Q: What does RPBE ΔSCF on r2SCAN+rVV10 geometries give for a surface Ru atom (bonded to 6 Al and 4 Ru, and to I of the adsorbate; level with the adsorbate-free surface's top heavy atom; one of 4 alike) beside intact adsorbed TiI4 on bare, unpassivated (110) RuAl (surface coverage 1.00 nm⁻²) (remark: its lab check passed, but had no case like this; partly dissociated, with a bond stretched by over 18%; its calibration, in a metal, may not carry over; at best metastable, as a reacted form is lower)?
A: The Ru 3d5/2 core-electron binding energy (CEBE) from E_F on a scale anchored to one measured line is 278.73 eV.

Q: What does r2SCAN ΔSCF on r2SCAN+rVV10 geometries give for a surface Ru atom (bonded to 9 Ru, and to F of the adsorbate; level with the adsorbate-free surface's top heavy atom; one of 11 alike) beside the adsorbed product of the step WF4* → WF3* + F* (earlier: WF6 dissociates at its bond to F, then the fragment gives F to the face) on bare Ru(0001) slab (surface coverage 0.99 nm⁻²) (remark: its lab check passed, but had no case like this; the product may have lower forms)?
A: The Ru 3d5/2 core-electron binding energy (CEBE) from E_F on a scale anchored to one measured line is 279.75 eV, the ΔBE(Ru 3d5/2) vs. the substrate peak is -0.25 eV, the initial-state component of the Ru 3d5/2 binding energy shift with respect to the substrate line is -0.17 eV and the ΔBE_final(Ru 3d5/2) vs. substrate peak is -0.08 eV.

Task: estimate the r2SCAN ΔSCF on r2SCAN+rVV10 geometries result for a Ru atom (in C7H9Ru; bonded to 5 C, and to 2 O of the surface) of the adsorbed product of the step O-H* + Ru(EtCp)(dmpd) → O-Ru(EtCp)* + Hdmpd (dmpd = 2,4-dimethylpentadienyl) on (101) surface of α-cristobalite SiO2 with a single-silanol density of 4.9 nm⁻² (surface coverage 0.61 nm⁻²) (remark: its lab check passed, but had no case like this; its calibration, in a metal, may not carry over; the product may have lower forms; less sure for a transition metal in a compound).
Answer: Ru 3d5/2 binding energy (referenced to the vacuum level of the adsorbate-free surface, calibrated to one measured line) 286.21 eV

Task: estimate the r2SCAN ΔSCF on r2SCAN+rVV10 geometries result for a Ru atom (bonded to 10 C) of intact adsorbed RuCp2 on HfO2(-111) (monoclinic, hydroxylated, 2.3 terminal OH nm⁻² + 2.3 bridging OH nm⁻²) (surface coverage 0.76 nm⁻²) (remark: its lab check passed, but had no case like this; its calibration, in a metal, may not carry over; less sure for a transition metal in a compound).
Answer: Ru 3d5/2 binding energy (referenced to the vacuum level of the adsorbate-free surface, calibrated to one measured line) 285.48 eV

Task: estimate the r2SCAN ΔSCF on r2SCAN+rVV10 geometries result for a Ru atom (bonded to 7 C, and to 3 Mo of the surface) of intact adsorbed (benzene)(1,3-cyclohexadiene)ruthenium on bare Mo(110) slab (surface coverage 0.89 nm⁻²) (remark: its lab check passed, but had no case like this; partly dissociated, with a bond stretched by over 18%; its calibration, in a metal, may not carry over; less sure for a transition metal in a compound).
Answer: Ru 3d5/2 core-electron binding energy (CEBE) from E_F on a scale anchored to one measured line 280.32 eV

Task: estimate the HSE06 ΔSCF on r2SCAN+rVV10 geometries result for a Ru atom (bonded to 7 C) of gaseous tricarbonyl(1,3-cyclohexadiene)ruthenium (Ru(chd)(CO)3) (isolated molecule) (remark: its lab check passed, but lacked some of these elements; its calibration, in a metal, may not carry over; less sure for a transition metal in a compound).
Answer: Ru 3d5/2 CEBE (vs. vacuum, calibrated to one measured line) 287.27 eV